Simulation summary

We ran r²SCAN on hexagonal Y2AlCoO6 [P-6m2, No. 187] (keeping the Y2MnCoO6 lattice) and found that its density of states within about 0.2 eV of the Fermi level is 0.216 states/eV per atom, its spin polarisation near the Fermi level is -99.99 % and its largest spin moment on one atom is 2.843 μB. When Cs [Im-3m] is calculated with WC, the density of states within about 0.2 eV of the Fermi level is 1.288 states/eV per atom and the mean Fermi velocity is 5.574 10⁵ m/s. We ran r²SCAN on orthorhombic NbWMoSi6 [Imm2, No. 44] (P = 8 GPa) and found that its density of states within about 0.2 eV of the Fermi level is 0.226 states/eV per atom. When tetragonal AuIn [P4/mmm, No. 123] is calculated with r²SCAN, the density of states within about 0.2 eV of the Fermi level is 0.268 states/eV per atom and the mean Fermi velocity is 12.85 10⁵ m/s. We ran WC on trigonal CoCu2 [P-3m1, No. 164] (keeping the PtCu2 lattice) and found that its density of states within about 0.2 eV of the Fermi level is 0.900 states/eV per atom, its mean Fermi velocity is 3.547 10⁵ m/s, its spin polarisation near the Fermi level is -62.22 % and its largest spin moment on one atom is 1.712 μB. When a sheet of TaMoS4 is calculated with PBE+SOC, the density of states within about 0.2 eV of the Fermi level is 0.451 states/eV per atom. When Zr4HfCN4 [R3m] is calculated with r²SCAN, the density of states within about 0.2 eV of the Fermi level is 0.315 states/eV per atom. We ran vdW-DF-cx on cubic MoCo2Si [Fm-3m, No. 225] (keeping the CrCo2Si lattice) and found that its density of states within about 0.2 eV of the Fermi level is 1.499 states/eV per atom, its mean Fermi velocity is 1.946 10⁵ m/s, its spin polarisation near the Fermi level is -41.54 % and its largest spin moment on one atom is 0.477 μB. When hexagonal ScTaNO [P-6m2, No. 187] is calculated with TPSS, the density of states within about 0.2 eV of the Fermi level is 0.524 states/eV per atom. When rhombohedral Ni4GeSi3 [R3, No. 146] (biaxially strained by -1% in the (0001) plane) is calculated with PBE, the density of states within about 0.2 eV of the Fermi level is 0.369 states/eV per atom, the energy relative to the unstrained cell is 1.814 meV/atom and the mean in-plane stress, positive in tension is -2.436 GPa. When monoclinic In3GaN3As [Pm, No. 6] (-3.6% uniaxial strain parallel to [100]) is calculated with PBEsol, the density of states within about 0.2 eV of the Fermi level is 0.111 states/eV per atom, the energy relative to the unstrained cell is 12.03 meV/atom and the uniaxial stress, positive in tension is -6.024 GPa. We ran LDA on PtNi3AuZn3 [P-4m2] (-0.8% biaxial strain in the (100) plane) (remark: doubtful: the average over energy may be far from the value at the Fermi level itself, and can even change the other way) and found that its density of states within about 0.2 eV of the Fermi level is 0.665 states/eV per atom. When tetragonal SrScB4C4 [P4/m, No. 83] (-2% uniaxial strain parallel to [110]) is calculated with PBE+SOC, the density of states within about 0.2 eV of the Fermi level is 0.115 states/eV per atom. We ran revPBE on C15 MgZn2 (biaxially strained by -3% in the (001) plane) and found that its density of states within about 0.2 eV of the Fermi level is 0.245 states/eV per atom. When rhombohedral NiCoO2 [R-3m, No. 166] (keeping the PtCoO2 lattice) is calculated with PBE (remark: doubtful), the density of states within about 0.2 eV of the Fermi level is 0.683 states/eV per atom and the spin polarisation near the Fermi level is -9.89 %. We ran LAK on AuCu3InBi [P-6m2] and found that its density of states within about 0.2 eV of the Fermi level is 0.274 states/eV per atom.